{"compound": "Mg₂Cd₂PdPtCu₆", "space_group": "R3m", "method": "vdW-DF2", "remark": "doubtful: it includes the strain energy of another functional's geometry", "formation energy referenced to the R-3m phases of Mg₄PdPtCu₆ and Cd₄PdPtCu₆ [meV per atom]": -12.56}